formula & symmetry & system & functional & result \\
\hline
K$_{2}$Np$_{2}$Se$_{5}$ & Cmce, orthorhombic & 237Np nuclear gamma resonance (NGR) spectrum & r2SCAN+rVV10 & Np isomer shift δ (vs. NpAl$_{2}$) 4 mm/s \\
Cs2LiNp3O12 & R-3m & 237Np Mössbauer spectrum & r2SCAN meta-GGA & Np isomer shift δ (vs. NpAl$_{2}$) -80 mm/s; Np Mössbauer quadrupole coupling constant e²qQ 225.60 mm/s; EFG tensor eigenvalue V$_{zz}$ for Np 115 ×10²¹ V/m²; EFG asymmetry parameter η at the Np site 0.16 \\
CsAuNpTe$_{3}$ & Cmcm, orthorhombic & 237Np nuclear gamma resonance (NGR) spectrum & r2SCAN+rVV10 & Np isomer shift δ (vs. NpAl$_{2}$) 9 mm/s \\
NpGe$_{2}$F$_{8}$ & C2/m, monoclinic & 237Np nuclear gamma resonance (NGR) spectrum & r2SCAN+rVV10 & Np isomer shift δ (vs. NpAl$_{2}$) 0.00 mm/s \\